formula; symmetry; system; method; remark; result
copper; Fm-3m, No. 225; Co solute atom at the (111) surface, with respect to substitutional Co on a mid-terrace top-layer Cu site, unreconstructed stepped (332) surface with 11.7 Å wide terraces separated by close-packed, {111}-microfaceted B steps, one Co every 7.6 Å along the step direction; LDA on rescaled PBEsol geometries; not checked against measurements; "site energy (in place of a step-edge Cu atom) 0.26 eV; site energy (in place of a top-layer Cu atom at the step's foot) -0.26 eV; site energy (attached to the step as an adatom, with the extra Cu atom at the bulk's energy) 0.82 eV; site energy (as an adatom on the terrace, with the extra Cu atom at the bulk's energy) 1.79 eV"
non-crystalline In–Ga–Zn oxide with [In]:[Ga]:[Zn] = 4:2:3; -; "In atom (bonded to 6 O; 3.75 Å from the defect) at interstitial H (charge +1; as a hydroxyl; nearest metals In at 2.6 Å, In at 2.7 Å, In at 2.8 Å, In at 2.9 Å and Ga at 3.1 Å)"; DFT (r2SCAN); "such values missed their lab check, which had only other elements; a learned potential made the glass"; "quadrupole coupling C_Q of ¹¹⁵In 221 MHz; field-gradient asymmetry η 0.30"
the reaction SiH3CH3* → CH3* + SiH3* on Si-terminated Mo3Si(110) precovered with 17.7 F per nm²; -; 1.35 nm² cell; RPBE//rev-vdW-DF2; "the surface itself rearranges; the layer rearranges into a higher form than its reference, and a lower one may exist; only an estimate, as no saddle converged; the reactant is unbound in this method, so this means little"; activation barrier from the adsorbed reactant 4.56 eV
NH2/NH-terminated a-Si3N4 (4.3 NH2 nm⁻², 4.3 NH nm⁻²); -; "C atom (in a molecule with no bond to the surface; bonded to 3 F and C; one of 2 alike) of intact adsorbed hexafluoroacetylacetone (enol), θ = 0.86 nm⁻²"; HSE06 ΔSCF on r²SCAN+rVV10 geometries; "its lab check passed, but had no case like this; one small patch, and a learned potential made the glass; the surface is metastable, as it has a lower form; at best metastable, as a reacted form is lower; less sure, as electrons probably drifted into a level that the hole pulls down"; core-level C 1s binding energy (from the vacuum level of the adsorbate-free surface, calibrated to one measured line) 297.36 eV
hydrolysis of the Ge–Si bond in the SiGe cluster model GeH2(SiH3)-SiH3 by H2O in aqueous solution; -; direct mechanism in pure water, no adduct, 2 extra explicit H2O; PBE0-D3(BJ)/SMD//B3LYP-D4; "this method missed its lab check; the change with temperature is unreliable; ωB97M-V's barriers for Ge and SiGe are far above those from measured etch rates"; "log10 of the Eyring rate per bond in s⁻¹ (80 °C, in pure water) -18.2; log10 of the Eyring rate per bond in s⁻¹ (160 °C, in pure water) -13.9"
GaF3(01-12) carrying one additional GaF3 formula unit; -; ligand transfer F* + SiCl2(CH3)2 → Cl* + SiFCl(CH3)2, which hands Cl to the added Ga atom (originally bonded to 6 F), simulation cell with a 2.01 nm² cross-section parallel to the surface; rev-vdW-DF2//r²SCAN+rVV10; not checked against measurements; "adsorption energy before reaction (negative if bound) -0.85 eV; reaction energy (from the separated reactants to the adsorbed products, before desorption) -0.24 eV; reaction energy (from the separated reactants to the separated products, in the surface's lowest form found) -0.76 eV"
PtSSe/SnS2 heterobilayer (top/bottom) in AbC/AcB stacking, upper layer Se-Pt-S bottom to top; -; stacking notation starts at the bottom, capitals mark anions, common in-plane lattice imposed on the layers; HSE06 on r²SCAN+rVV10 geometries; not checked against measurements; "valence band maximum relative to the vacuum above (at 0.41 of the way from Γ to K) -6.953 eV; share of the valence band maximum on layer 1 from the bottom 3 %; share of the valence band maximum on layer 2 from the bottom 97 %; conduction band minimum relative to the vacuum above (at M) -5.664 eV; share of the conduction band minimum on layer 1 from the bottom 96 %; share of the conduction band minimum on layer 2 from the bottom 4 %"
solid Cd(C8H18O4)(hfac)2 (C8H18O4 has SMILES COCCOCCOCCOC); -; molecular crystal, space group Pna21, 4 formula units per primitive cell; r²SCAN-D4//rev-vdW-DF2; the same calculation in rev-vdW-DF2 missed its lab check on differences between like compounds; "static sublimation energy (no vibrations) 129.2 kJ/mol; sublimation enthalpy at 298 K 123.5 kJ/mol; D4 dispersion part of the static sublimation energy 74.9 kJ/mol"
a-InZnO (In:Zn = 1:1); -; "In atom (neighbours O at 2.08, 2.11, 2.27, 2.28, 2.28 and 2.39 Å; nearest metal Zn at 3.12 Å; 3.11 Å from the defect) at interstitial H (charge +1; as a hydroxyl; nearest metals Zn at 2.5 Å, In at 2.6 Å, In at 2.6 Å, In at 2.7 Å and In at 3.1 Å)"; LAK ΔSCF on r²SCAN geometries; "not checked against measurements; a learned potential made the glass; includes a lasting rearrangement of the glass; without the cell's charged background, about 0.2 eV higher per unit of positive charge"; core-level In 3d binding-energy shift (relative to its element's mean in the defect-free film) 0.32 eV
gallium mononitride; -; potassium replacing gallium (KGa), charge 0, spin 1, about Cs symmetry, nucleus: N with 3 Ga at 1.94 to 1.96 Å and 1 K at 2.35 Å, with the most spin, mean of 2 alike; DD-PBE0 on HSE06 geometries; -; "isotropic ¹⁴N hyperfine coupling a 14.1 MHz; axial ¹⁴N hyperfine coupling b (A∥ = a + 2b) 19.2 MHz; quadrupole coupling eQVzz/h of ¹⁴N 3.83 MHz; net spin on the atom (in its Voronoi cell) 0.805 electrons"
Fe_1 on clean TaC(100); -; -; transition-state theory on RPBE with r²SCAN+rVV10's prefactor; the same calculation in r2SCAN+rVV10 missed its lab check on barriers; "rate per path of hopping in the easiest direction (25 °C) 4.6e+06 s⁻¹; rate per path of hopping in the easiest direction (100 °C) 5.6e+07 s⁻¹; rate per path of hopping in the easiest direction (250 °C) 9.6e+08 s⁻¹; rate per path of hopping in the easiest direction (400 °C) 4.7e+09 s⁻¹"
hydroxylated monoclinic HfO2(-111), with 2.3 terminal OH and 2.3 bridging OH per nm²; -; "O atom (bonded to C; one of 3 alike) of intact adsorbed dicobalt hexacarbonyl tert-butylacetylene, coverage 0.76 per nm²"; HSE06 ΔSCF on r²SCAN+rVV10 geometries; "not checked against measurements; less sure, as electrons probably drifted into a level that the hole pulls down"; core-level O 1s binding-energy shift (relative to O bonded to C in gaseous CCTBA) -0.20 eV
YAG (Y3Al5O12); Ia-3d; Cr on Y's site, with the pure elements as reservoirs; rev-vdW-DF2 with HSE06 band edges; not checked against measurements; "formation energy with Fermi level in mid gap 6.09 eV; most stable charge with Fermi level in mid gap 0.00 e"
niobium trialuminide; I4/mmm, No. 139; palladium replacing aluminum (PdAl), most favorable crystallographically distinct site, rich conditions limited only by the pure elements or spontaneous vacancies, no other intermetallics or compounds included; RPBE on r²SCAN geometries; not checked against measurements; "solution energy (Nb-rich, Pd from bulk Pd) -0.80 eV; solution energy (Al-rich, Pd from bulk Pd) -0.24 eV"
amorphous Ga-Zn oxide (Ga:Zn = 2:1); -; "Ga atom (bonded to 5 O; 3.65 Å from the defect) at an O vacancy holding one H (charge +1; as H on metal; the missing O was bonded to 3 Ga; nearest metals Ga at 1.8 Å, Ga at 1.9 Å, Ga at 2.8 Å, Ga at 3.5 Å and Ga at 3.7 Å)"; DFT (r2SCAN); "such values missed their lab check; a learned potential made the glass; includes a lasting rearrangement of the glass; the sign means little, as η is near 1"; "quadrupole coupling C_Q of ⁷¹Ga -16.7 MHz; field-gradient asymmetry η 0.96"
Ru; P63/mmc; cleavage through a sheet of Al on Ru sites in the (0001) plane, 15.79 Al per nm² or 1 per primitive cell of the plane, neutral cell, cut between atomic planes 2.13 Å apart; DFT (r2SCAN); not checked against measurements; "change in the rigid work of separation per Al atom (from the pure crystal's) -0.26 eV; peak traction (in rigid separation) 38.5 GPa; relative change in the peak traction (from the pure crystal's) -0.5 %"